Simulation summary

r2SCAN+rVV10 predicts that Sr₃AlO₄F (space group P4/nmm, tetragonal) has a ρ of 4.95 g/cm³, a decomposition energy (negative if stable) of 28 meV atom⁻¹ and a cohesive energy (E_coh) of 5.80 eV/atom. r2SCAN meta-GGA gives Li2Ba2CdTe2SeF2 (space group Imm2) a ρ of 5.02 g/cm³, a decomposition energy (negative if stable) of 82 meV atom⁻¹ and a cohesive energy (E_coh) of 3.91 eV/atom. r2SCAN meta-GGA predicts that BaOs₂As₂ (space group I4/mmm, tetragonal) has a ρ of 10.23 g/cm³, a decomposition energy (negative if stable) of 145 meV atom⁻¹, a cohesive energy (E_coh) of 5.28 eV/atom and a DOS at the Fermi level of 0.42 per eV per atom. r2SCAN+rVV10 gives SnNbS₂ (space group P6₃/mmc, hexagonal) a ρ of 5.50 g/cm³, a decomposition energy (negative if stable) of -20 meV atom⁻¹, a cohesive energy (E_coh) of 5.11 eV/atom and a DOS at the Fermi level of 0.27 per eV per atom. As measured, it has a density of 5.51 g/cm³ (X-ray density, X-ray powder diffraction). r2SCAN+rVV10 gives W2Te3Se (space group P-6m2) a ρ of 9.44 g/cm³, a decomposition energy (negative if stable) of 49 meV atom⁻¹ and a cohesive energy (E_coh) of 4.69 eV/atom. r2SCAN+rVV10 predicts that In₂AlN₃ (space group I4̄m2, tetragonal) has a ρ of 6.09 g/cm³, a decomposition energy (negative if stable) of 74 meV atom⁻¹ and a cohesive energy (E_coh) of 4.49 eV/atom. r2SCAN meta-GGA gives BaBi₂O₆ (space group P3̄1m, trigonal) a ρ of 6.87 g/cm³, a decomposition energy (negative if stable) of -10 meV atom⁻¹ and a cohesive energy (E_coh) of 4.12 eV/atom. r2SCAN+rVV10 predicts that ordered Cd₀.₅Zn₀.₅S (space group I4̄2d, tetragonal) has a ρ of 4.57 g/cm³, a decomposition energy (negative if stable) of 6 meV atom⁻¹ and a cohesive energy (E_coh) of 3.15 eV/atom. r2SCAN+rVV10 gives Rb₃Ga₂AlTe₆ (space group C2/c, monoclinic) a ρ of 4.41 g/cm³, a decomposition energy (negative if stable) of 33 meV atom⁻¹ and a cohesive energy (E_coh) of 3.13 eV/atom. r2SCAN meta-GGA predicts that Sr3In4Ga2As6 (space group C2/m) has a ρ of 5.33 g/cm³, a decomposition energy (negative if stable) of 22 meV atom⁻¹, a cohesive energy (E_coh) of 3.30 eV/atom and a DOS at the Fermi level of 0.00 per eV per atom. r2SCAN+rVV10 gives CaSb₂Te₄ (space group R3̄m, rhombohedral) a ρ of 5.72 g/cm³, a decomposition energy (negative if stable) of 39 meV atom⁻¹ and a cohesive energy (E_coh) of 3.15 eV/atom. GGA-PBEsol gives Cs₂Rh₂PtGe₃ (space group Cmcm, orthorhombic) a ρ of 7.27 g/cm³, a decomposition energy (negative if stable) of 82 meV atom⁻¹ and a DOS at the Fermi level of 0.25 per eV per atom. r2SCAN+rVV10 predicts that Li₂TeCl₆ (space group P3̄1m, trigonal) has a ρ of 2.84 g/cm³, a decomposition energy (negative if stable) of 8 meV atom⁻¹ and a cohesive energy (E_coh) of 2.88 eV/atom. r2SCAN meta-GGA gives NaSr2YOs4Si4 (space group P4/mmm) a ρ of 7.26 g/cm³, a decomposition energy (negative if stable) of 4 meV atom⁻¹, a cohesive energy (E_coh) of 5.56 eV/atom and a DOS at the Fermi level of 0.39 per eV per atom. r2SCAN meta-GGA predicts that Sc₅Ru₄Ga (space group Cmmm, orthorhombic) has a ρ of 6.95 g/cm³, a decomposition energy (negative if stable) of 11 meV atom⁻¹, a cohesive energy (E_coh) of 5.45 eV/atom and a DOS at the Fermi level of 0.38 per eV per atom. r2SCAN+rVV10 predicts that InAlO₃ (space group Pnma, orthorhombic) has a ρ of 5.40 g/cm³, a decomposition energy (negative if stable) of 48 meV atom⁻¹ and a cohesive energy (E_coh) of 5.58 eV/atom. r2SCAN meta-GGA gives Hg₈VMo₇O₃₂ (space group P2, monoclinic) a ρ of 7.18 g/cm³, a decomposition energy (negative if stable) of 26 meV atom⁻¹ and a cohesive energy (E_coh) of 4.45 eV/atom. r2SCAN+rVV10 gives CsCaSb (space group P4/nmm, tetragonal) a ρ of 3.83 g/cm³, a decomposition energy (negative if stable) of -97 meV atom⁻¹ and a cohesive energy (E_coh) of 2.96 eV/atom. r2SCAN+rVV10 gives caesium platinide (space group P6₃/mmc, hexagonal) a ρ of 7.05 g/cm³ and a cohesive energy (E_coh) of 2.64 eV/atom. r2SCAN meta-GGA gives Sr₃Mg₄Sn₄ (space group Immm, orthorhombic) a ρ of 4.44 g/cm³, a decomposition energy (negative if stable) of -7 meV atom⁻¹, a cohesive energy (E_coh) of 2.90 eV/atom and a DOS at the Fermi level of 0.13 per eV per atom. r2SCAN meta-GGA gives HfNi₄Cu (space group F4̄3m, cubic) a ρ of 10.82 g/cm³, a decomposition energy (negative if stable) of -12 meV atom⁻¹, a cohesive energy (E_coh) of 5.16 eV/atom and a DOS at the Fermi level of 0.59 per eV per atom. r2SCAN meta-GGA gives ordered Sc₀.₅In₀.₅N (space group I4₁/amd, tetragonal) a ρ of 6.48 g/cm³ and a cohesive energy (E_coh) of 5.01 eV/atom. r2SCAN meta-GGA gives J-phase Y₄Si₂O₇N₂ a ρ of 4.57 g/cm³, a decomposition energy (negative if stable) of 6 meV atom⁻¹ and a cohesive energy (E_coh) of 6.88 eV/atom. B3LYP gives CaCd₁₁Zn₁₁BeO₂₄ (space group P1, triclinic) a ρ of 5.77 g/cm³.